Task: estimate the r2SCAN+U result for trigonal Mn$_{2}$Au$_{2}$O$_{5}$ (P$\bar{3}$m1).
Answer: enthalpy of formation -1.2 eV per atom

Q: What does DFT-r2SCAN give for orthorhombic Sc$_{2}$TiPt$_{3}$ (Immm)?
A: The enthalpy of formation is -1.2 eV per atom.

Q: What does DFT-HSE06 give for RaAcGe3 (I-42d)?
A: The enthalpy of formation is -0.6 eV per atom.

Q: What does r2SCAN+rVV10 give for tetragonal ZnSnO (I4/mmm)?
A: The enthalpy of formation is -0.9 eV per atom.

Q: What does DFT-r2SCAN give for triclinic Ge$_{2}$ON$_{2}$ (P$\bar{1}$)?
A: The enthalpy of formation is -0.5 eV per atom.

Task: estimate the DFT-r2SCAN result for L12-ordered CoPt$_{3}$.
Answer: enthalpy of formation -0.1 eV per atom

Q: What does DFT-r2SCAN give for MgScSbO5 (P21/c)?
A: The enthalpy of formation is -2.7 eV per atom.

Q: What does DFT-r2SCAN give for monoclinic Ba$_{2}$SrGe$_{2}$ (P2$_{1}$/c)?
A: The enthalpy of formation is -0.7 eV per atom.